Calculated properties

[LDA on r²SCAN+rVV10 geometries] vacuum-separated ZrO2 (001) slab containing 6 cation planes and constructed from the non-centrosymmetric orthorhombic structure (space group Pca2_1), polar axis ∥ c, HF coverage of 1 per 27 Å² cell on each face, face signs from as-cut P (remark: not checked against measurements; the film left that phase as it relaxed, and what it became depends on the search): excess energy per surface area (mean of both faces, relative to the crystal and free HF at 0 K) = 0.087 J/m², energy relative to the bulk monoclinic (P21/c) phase and free HF at 0 K = 64.4 meV per cation
[rev-vdW-DF2//r²SCAN+rVV10] α-AlF3(01-12) at its fivefold site, reaction Al* + 3 F* + 2 NMe3(g) → Al vacancy + AlF3(NMe3)2(g) at a top Al atom (originally bonded to 5 F), 1.92 nm² cell (remark: not checked against measurements): overall reaction energy per atom removed = 1.95 eV
[HISS] β-Ga2O3 (C2/m), N incorporated on the O sublattice, at the O site with 3 Ga neighbors (average distance 1.91 Å), spin moment 1 μB in the +4 charge state and 0 μB in the +3 charge state (remark: it has rearranged away from the named sites; the same atoms are lower as another defect; one charge is never the lowest (negative U); the spin is unsure; this method missed its lab check): transition level above valence band (+4/+3) = 1.77 eV, transition level below conduction band (+4/+3) = 3.62 eV
[B3LYP-D4/C-PCM] first transition state in the aqueous oxidation of the Si-H bond of SiH2(GeH3)-H (a cluster model of SiGe) by HO2⁻, 3 further explicit waters, etchant at 1 mol/L, multistep oxidation; at this point: Si-O forms: Si-H distance (bond to the leaving group) = 1.483 Å, magnitude of the imaginary frequency = 52 cm-1, Si-O distance (forming bond) = 2.455 Å, angle between the forming bond and the bond to the leaving group = 79 degrees